| formula | space group | method | shear modulus μ [GPa] | Young's modulus [GPa] | Poisson's ratio ν | D_calc [g/cm^3] | hydrostatic bulk modulus [GPa] | A^U |
|---|---|---|---|---|---|---|---|---|
| Ba6PdSe5 | C2/m | r²SCAN+rVV10 | 22.3 | 56.2 | 0.26 | 5.14 | 38.9 | 1.1 |
| W3GaAl3Ge2 | C2 | r2SCAN meta-GGA | 115 | 285 | 0.24 | 10.5 | 184 | 0.40 |
| CaBi6O4(PO4)4 | P-1 | r2SCAN meta-GGA | 40.7 | 102 | 0.25 | 6.89 | 68.7 | 0.94 |
| WAlSi | Fdd2 | r2SCAN meta-GGA | 121 | 303 | 0.25 | 9.33 | 203 | 0.56 |
| Sc3Nb2WC6 | C2/m | r2SCAN meta-GGA | 189 | 451 | 0.20 | 6.92 | 247 | 0.04 |
| AuScSnTe3 | P21/m | r²SCAN+rVV10 | 12.6 | 33.6 | 0.33 | 7.40 | 33.5 | 13 |
| VW4Si10 | I4/mmm | r2SCAN meta-GGA | 195 | 453 | 0.16 | 8.92 | 224 | 0.22 |
| SrMg2Au4Al | R-3m | r2SCAN meta-GGA | 26.5 | 70.3 | 0.33 | 9.54 | 64.0 | 1.1 |
| BaPtF | R-3m | r2SCAN meta-GGA | 29.0 | 77.2 | 0.33 | 8.41 | 74.5 | 0.69 |
| TiNi12Si3 | P4/mmm | r2SCAN meta-GGA | 110 | 284 | 0.30 | 8.16 | 233 | 0.67 |
| Ba3Au2Ga4 | C2/m | r2SCAN meta-GGA | 18.4 | 48.6 | 0.32 | 6.98 | 44.9 | 0.17 |
| SrRhAlSi2 | I-4m2 | r2SCAN meta-GGA | 62.6 | 156 | 0.24 | 5.02 | 101 | 0.15 |